DFT results

In experiments on HfO2 (phase not stated), the electron affinity is 2.5 eV.
Task: estimate the DFT-PBE result for the (100) rutile hafnium dioxide surface (12.1 Å thick layer).
Answer: electron affinity 3.59 eV

Task: estimate the DFT-r2SCAN result for ordered Cd₀.₅Zn₀.₅O (space group P3m1, No. 156).
Answer: lattice constant a 3.390 Å and lattice constant c 5.649 Å

Task: estimate the DFT-r2SCAN result for Sn₃CSi₁₂ (space group I4̄m2, No. 119).
Answer: volume 21.1 Å³/atom

Q: What does DFT-PBE give for a neutral B vacancy in wurtzite BP (space group P63mc) (36-atom cell)?
A: The mean outward shift of the defect site's first shell of neighbours is 0.019 Å and the largest shift of a host atom is 0.035 Å.

Task: estimate the HSE06@PBE result for the (010) ordered Ge₀.₅Sn₀.₅O₂ surface (space group Cmmm, No. 65) (13.3 Å thick layer).
Answer: electron affinity 6.52 eV

Task: estimate the DFT-PBEsol result for a substitutional vanadium impurity at the tungsten site (site 2 of 2) in ordered Mg₀.₅Zn₀.₅WO₄ (space group P2, No. 3) (site fraction 1/4).
Answer: net spin moment of the cell 0.999 μB and largest spin moment on one atom 0.151 μB

Task: estimate the DFT-PBEsol result for the neutral cesium vacancy (V_Cs) in vacancy-ordered double perovskite Cs₂PdI₆ (36-atom host supercell) (remark: doubtful: the moment doesn't fit the electron count, so bands are partly filled on this k-mesh).
Answer: net spin moment of the cell 0.862 μB and largest spin moment on one atom 0.028 μB

Q: What does rev-vdW-DF2 give for an isolated sheet of stannous oxide (space group Pmn2₁, No. 31) (1-layer)?
A: The cleavage energy is 0.30 J/m2.

Task: estimate the PET-OMat-S (machine-learned potential) result for the (112̄0) Y₃In₂N₅ surface (space group R3̄m, No. 166) (3.4 Å thick layer).
Answer: surface energy 1.37 J/m2

Task: estimate the DFT-PBE result for the (100) CoCu₂ surface (space group I4/mmm, No. 139) (4.9 Å thick layer).
Answer: surface energy 2.16 J/m2

Q: What does DFT-PBEsol give for CuAl2-type Zr₂Rh?
A: The density of states within about 0.4 eV of the Fermi level is 1.250 states/eV per atom.

Q: What does LAK give for the (010) surface of BaNCSCl (space group P21/m) (4.6 Å film)?
A: The electron affinity is 2.13 eV.